Ca₂Ag₂Al₃ [C2/m], point defect Pd_Ag, substituted fraction x = 1/12; r2SCAN+SOC; mean density of states in a window of roughly ±0.4 eV centred on EF 0.448 states/eV per atom
Ta5Pd [P-1]; rVV10; mean density of states in a window of roughly ±0.4 eV centred on EF 0.780 states/eV per atom
Mg2RuGa3 [R-3m]; optPBE-vdW; mean density of states in a window of roughly ±0.4 eV centred on EF 0.400 states/eV per atom
YPt2B2C [I4/mmm], neutral C vacancy, 30-atom cell; vdW-DF2; mean density of states in a window of roughly ±0.4 eV centred on EF 0.361 states/eV per atom
1T-TiS₂ [P3̄m1], point defect Ba_Ti, dopant: Ba, 25%; rVV10; mean density of states in a window of roughly ±0.4 eV centred on EF 0.229 states/eV per atom
α-Ti [P6₃/mmc], point defect Zn_Ti, substituted fraction x = 1/36; PBEsol; mean density of states in a window of roughly ±0.4 eV centred on EF 1.246 states/eV per atom
AlB2 [P6/mmm]; PBEsol; mean density of states in a window of roughly ±0.4 eV centred on EF 0.125 states/eV per atom
In₃Se₄ [R3̄m]; LDA; mean density of states in a window of roughly ±0.4 eV centred on EF 0.209 states/eV per atom
Mg2TiPd9 [P4/mmm], W substituting for Ti, 1 in 4; PBEsol; mean density of states in a window of roughly ±0.4 eV centred on EF 0.792 states/eV per atom
Hf₃Ti₄C₂N₅ [R3m]; r2SCAN+SOC; mean density of states in a window of roughly ±0.4 eV centred on EF 0.327 states/eV per atom
Ba₃Sn₂BiO₉ [P3̄m1], neutral point defect Vac_Ba (site 2 of 2), 30-atom simulation cell; PBEsol (remark: doubtful: the average over energy may be far from the value at the Fermi level itself, and can even change the other way); mean density of states in a window of roughly ±0.4 eV centred on EF 0.305 states/eV per atom
VWPd [P4/nmm]; GAM; mean density of states in a window of roughly ±0.4 eV centred on EF 0.808 states/eV per atom